beta-gallia, defect pair of Be incorporated on the Ga sublattice and a H interstitial, in its lowest form at each charge by HSE (remark: not checked against measurements) => lowest principal elastic dipole moment at charge 0 (positive sign: defect expands the lattice) -9.7 eV, P_2 (q = 0), elastic dipole tensor eigenvalue with P_1 ≤ P_2 ≤ P_3 (positive for expansion) -8.7 eV, highest principal component of the elastic dipole tensor, P_max (charge state 0, positive for expansion of the host) -3.6 eV